[r2SCAN meta-GGA] VCrAl (space group I4mm): volume per atom = 14 Å^3/atom
[r2SCAN meta-GGA] RbUIrO6 (space group No. 74): volume per atom = 17 Å^3/atom
[r2SCAN meta-GGA] CoNiSb (space group No. 129): volume per atom = 15 Å^3/atom
[r2SCAN meta-GGA] Pt5Zn (space group No. 12): volume per atom = 15 Å^3/atom
[r2SCAN meta-GGA] Y4Rh3Ga (space group No. 25): volume per atom = 22 Å^3/atom
[r2SCAN meta-GGA] Lu2Pt (space group No. 62): volume per atom = 23 Å^3/atom
[r2SCAN meta-GGA] Sc2CuAg (space group P4/mmm): volume per atom = 19 Å^3/atom
[r2SCAN meta-GGA] Rb2TlSbF6 (space group No. 146): volume per atom = 21 Å^3/atom